Simulation summary

At the HISS level, V_O near the interface of amorphous SiO$_2$ deposited on monolayer MoS$_2$ (2-coordinated site (all Si) in amorphous SiO$_2$, 1.8 Å away from interface 1) (remark: one site in one model; includes a wider rearrangement of the stack; not converged with the cell's size; the same calculation in HSE06 missed its lab check) shows a transition level above valence band of monolayer MoS2 (+2/0) of 0.37 eV.